Calculated properties

When Sr3P14 in P21/c (temperature: 300) is calculated with PBEsol, the maximum directional κ_lat at T = 300 K from the phonon BTE with PBEsol force constants is 1.09 W/mK, the orientation-averaged κph at 300 K with all elements monoisotopic, from PBEsol Boltzmann transport is 0.83 W/mK, the 4ph share of the total scattering rate of heat-carrying phonons in a PBEsol phonon BTE calculation at 300 K is 9.4 %, the Λ50 (PBEsol phonon BTE, 300 K) is 9.9 nm, the κL along a at 300 K (PBEsol, phonon BTE) is 1.08 W/mK and the κph,b (300 K, PBEsol BTE) is 0.66 W/mK.